Experimentally, Cd3Al2Ge3O12 (Ia-3d) has a refractive index of 1.908 (at 589 nm). We ran r2SCAN with independent particles and HSE06's gap, at long wavelengths on Cd3Al2Ge3O12 (space group Ia-3d) (gap: HSE06, wavelength: 589, thickness: 500) and found that its independent-particle refractive index in the long-wavelength limit is 1.86 and its static birefringence Δn (IPA) is 0.000.
We ran r2SCAN on Nb₂ZrC₃ (space group Immm, #71) and found that its E_form is -0.77 eV atom⁻¹.
When Ca3N (space group P-3m1) is calculated with r2SCAN+rVV10, the shear elastic modulus is 18 GPa and the E is 45 GPa.
We ran r2SCAN+rVV10 on SnCuTi (space group P6₃mc, #186) and found that its volume is 16.6 Å^3/atom.
When Al₃NiMg (space group P2₁/m, #11) is calculated with r2SCAN, from the Fermi surface, the average plasma frequency ω_p is 5.81 eV.
When MnPdF6 (space group R-3) is calculated with r2SCAN (remark: the magnetic order is undecided), the magnetization M is 0.12 Bohr magnetons per atom.
When FeSi-type RuSi (temperature: 300) is calculated with Boltzmann equation in the hybrid HSE06, the average lattice thermal conductivity at 300 K from the Boltzmann transport equation (HSE06) is 19.62 W/(m·K), the smallest eigenvalue of κ_lat (HSE06, phonon BTE, T = 300 K) is 19.62 W/(m·K), the HSE06 Boltzmann-transport lattice thermal conductivity anisotropy (highest/lowest direction) at 300 K is 1.00, the mean frequency-normalised phonon linewidth at 300 K from HSE06 Boltzmann transport is 0.54 % and the relative weight of the Wigner coherence term in κ_lat at 300 K (BTE with the HSE06 hybrid functional) is 0.49 %.
We ran Boltzmann equation in r2SCAN on BeAg₂SiS₄ (space group I4̄, #82) and found that its fraction of the phonon thermal conductivity carried by interband tunneling at 300 K (r2SCAN BTE) is 13.63 %, its r2SCAN Boltzmann-transport lattice thermal conductivity anisotropy (highest/lowest direction) at 300 K is 1.26, its lattice thermal conductivity along the least conductive direction at 300 K (BTE, r2SCAN) is 1.20 W/(m·K), its r2SCAN Boltzmann-equation mean phonon linewidth relative to frequency at 300 K is 3.65 %, its isotropic average of the lattice thermal conductivity tensor at 300 K (Boltzmann transport, r2SCAN meta-GGA) is 1.41 W/(m·K) and its average lattice thermal conductivity at 300 K for a grain size of 20 nm (r2SCAN) is 0.927 W/(m·K).